Cr3Si-type Nb3Si: theory against experiment

### Superconducting temperature
| source | value | notes |
|---|---|---|
| isotropic Eliashberg theory in r2SCAN | 25.1 K | calculated |
| r2SCAN, by McMillan's formula | 23 K | calculated |
| isotropic Eliashberg theory in PBEsol | 22.5 K | calculated |
| anisotropic Eliashberg theory in PBEsol | 22.4 K | calculated |
| r2SCAN, by Allen and Dynes formula | 26 K | calculated |
| r2SCAN meta-GGA | 25 K | calculated |
| expt. | 19 K | A15 |
| expt. | 18.6 K | A15 |